Compound	Symmetry	Case	Method	Result
ordered PbS0.8Se0.2	I4/m	-	DFT-PBEsol	G_VRH 32.07 GPa; VRH-averaged elastic modulus E 81.39 GPa; elastic stiffness constant C11 129.0 GPa; elastic stiffness constant C12 31.70 GPa; elastic stiffness constant C13 15.02 GPa
Al3Cr	P63/mmc	(0001)-oriented surface, 4.5 Å thick	hybrid DFT (HSE06)	net magnetic moment μ 0.96 μB/atom
Pt8In	I4/mmm	(100) surface, 12.6 Å film	r²SCAN+SOC	work function Φ 5.19 eV
GaPt2Zr2Sb	I-42d	-	HSEsol	calculated minimum direct energy gap 1.394 eV
CuRu4Nb3	I4/mmm	(100)-oriented surface, 11.0 Å thick	r²SCAN+rVV10+SOC	density of states N(E) averaged over approximately E_F ± 0.2 eV 0.578 states/eV per atom
Ga2AlLi3O6	Cm	(010)-oriented surface, 4.6 Å thick	DFT-PBEsol	ionization potential 6.25 eV
BaMgAg2V2O8	P-3	Nb substituting for V, 1 in 6	DFT-PBEsol	calculated widest band gap in the vicinity of the Fermi level 2.647 eV; calculated HOMO-LUMO energy gap ΔE_HL 2.647 eV
YScSe2	R3m	-	v2-sregTM	density of states N(E) averaged over approximately E_F ± 0.4 eV 0.466 states/eV per atom
NbLaBa2O6	P21/c	neutral vacancy on the barium sublattice (V_Ba), relative to the pure elements, supercell of 40 atoms	SevenNet-l3i5 (machine-learned potential)	ΔE_f 6.91 eV
NiPt2Co3Fe2	C2	boron-for-nickel substitution (B_Ni), 1 out of 4	DFT-PBEsol	density of states N(E) averaged over approximately E_F ± 0.4 eV 0.972 states/eV per atom; spin polarisation near the Fermi level -38.74 %; total spin moment per cell 45.99 Bohr magnetons; max. atomic spin moment m_s 2.805 Bohr magnetons
Sc3Sn	Pm-3m	-	rev-vdW-DF2	density of states N(E) averaged over approximately E_F ± 0.2 eV 1.946 states/eV per atom; average electron speed at the Fermi level 1.943 10⁵ m/s
BiAuF6	Immm	-	hybrid DFT (HSE06)	calculated band gap 0.00 eV